- P at the Σ3(111)[1-10] symmetric tilt CTB of fcc Ir, sitting substitutionally on Ir positions, solute excess counted as 1.3 solute atoms per nm²: LAK + Landauer transport (remark: the same calculation in r2SCAN missed its lab check on pure metals' clean boundaries; may not be converged) specific resistance added to the clean boundary's 0.118 fΩ m², specific resistance 0.217 fΩ m², mean electron reflection probability 28.8 %, Landauer conductance per area 1.324 ×10¹⁵ S/m²
- interstitial B at the (131) twin boundary in C54 TiSi2, 2.74 solute atoms per nm², with a the shortest axis and c the longest: LAK + Landauer transport (remark: the same calculation in r2SCAN missed its lab check on pure metals' clean boundaries; may not be converged) specific resistance added to the clean boundary's -0.15 fΩ m², specific resistance 1.76 fΩ m², mean electron reflection probability 52.6 %, Landauer conductance per area 0.2980 ×10¹⁵ S/m²
- S occupying Al sites at a symmetric tilt boundary in CsCl-type NiAl (Σ = 5, boundary plane (310), tilt axis [001]), solute coverage of 1.29 nm⁻²: PBEsol + Landauer transport (remark: the same calculation in r2SCAN missed its lab check on pure metals' clean boundaries; may not be converged) specific resistance added to the clean boundary's 0.237 fΩ m², specific resistance 0.793 fΩ m², mean electron reflection probability 44.4 %, Landauer conductance per area 0.5596 ×10¹⁵ S/m²
- F atom in an interstitial site of the asymmetric 70° (10 -6 -4 1)/(8 -6 -2 -9) GB in hcp Ru, site no. 11 of 79 in order of increasing energy from a machine-learning potential, 0.99 solutes per nm²: r²SCAN + Landauer transport (remark: this method missed its lab check on pure metals' clean boundaries) specific resistance added to the clean boundary's 0.096 fΩ m², specific resistance 0.855 fΩ m², mean electron reflection probability (incident from the (10 -6 -4 1) grain) 54.7 %, mean electron reflection probability (incident from the (8 -6 -2 -9) grain) 60.2 %, Landauer conductance per area 0.6716 ×10¹⁵ S/m²